DFT results

Q: What does r2SCAN on HSE06 geometries give for a lanthanum–lanthanum defect pair (La_Hf–La_Zr) in ordered Hf0.5Zr0.5O2 (Pc, No. 7) (polar orthorhombic phase, Hf and Zr in alternate (001) planes, charge -1, spin 1/2, about C1 symmetry, nucleus: Hf with 7 O at 1.99 to 2.23 Å, 2.21 Å from the atom with the most spin) (remark: this charge is never the stable one; the defect's images may have set the spin's place; the isotropic part lacks core polarization)?
A: The isotropic ¹⁷⁷Hf hyperfine coupling a is -22.4 MHz and the axial ¹⁷⁷Hf hyperfine coupling b (A∥ = a + 2b) is -0.70 MHz.